DFT results

Within r2SCAN, an In atom (bonded to 5 O; 2.82 Å from the defect) at interstitial H (charge -1; as H on metal; nearest metals In at 1.8 Å, Zn at 2.1 Å, In at 2.8 Å, Ga at 3.1 Å and Zn at 3.3 Å) in amorphous InGaZnO4 (cooled at 270 K/ps) (remark: not checked against measurements; a learned potential made the glass; usually not the lowest form at this charge; includes a lasting rearrangement of the glass; without the cell's charged background, about 0.2 eV higher per unit of positive charge; with the core hole its sign may differ) is found to have an In 1s BE shift (initial state only) vs. mean In BE of the defect-free film of -0.17 eV and an In 1s BE shift (initial state only, same atom, defective minus pristine) of -0.14 eV.